Calculated properties

With harmonic transition-state theory on rev-vdW-DF2, we obtain for the reaction Si(CH3)(OCH(CH2N(CH3)2)(CH3))* → SiOCH(CH2N(CH3)2)(CH3)* + CH3* on Ni(111) (remark: this method missed its lab check on barriers) a log10 kf(200 °C) in s⁻¹ of 2.1, a log10 kf(300 °C) in s⁻¹ of 4.0, a log10 kf(400 °C) in s⁻¹ of 5.3 and a common logarithm of the rate constant of the back reaction in s⁻¹ per site, at 300 °C and unit coverages of 6.2.